Q: What does HSE06 give for RbTaP2O8 in C2/m?
A: The calculated band gap is 5.03 eV.

Task: estimate the HSE06 result for Ga2AlB2P5 in R3m (R3m order with 36% unlike pairs).
Answer: calculated band gap 1.47 eV